Calculated properties

pristine Ru(0001), reaction [C4H9S]* + MoO2Cl2 → Cl* + [C4H9S]MoO2Cl* at a full inhibitor layer of butanethiol (bound by BuSH → C4H9S* + ½ H2; 5.7 per nm²), 1.57 nm² supercell by optB88-vdW//r2SCAN+rVV10 (remark: not checked against measurements) => ΔEr for forming the adsorbed products from the non-interacting reactants -0.76 eV
pristine Mo(110), reaction acetone → C3H5O* + H* (by C-H scission), 1.12 nm² supercell by r2SCAN+rVV10 (remark: not checked against measurements) => adsorbed-product state energy with respect to the isolated reactants (with annealing of the surface) -2.79 eV
amorphous SiO2 with 4.1 OH per nm², reaction MoOF4 → MoOF3* + F* at a full inhibitor layer of bis(dimethylamino)dimethylsilane (bound by SiMe2(NMe2)2 + H* → SiC4H12N* + C2H7N; 2.1 per nm²), 1.45 nm² cell by HSE06-D3(BJ)//r2SCAN+rVV10 (remark: not checked against measurements; a product has no bond to the surface, and might desorb; one patch of a glass that a learned potential made; the slab has a lower form) => ΔEr for forming the adsorbed products from the non-interacting reactants -0.76 eV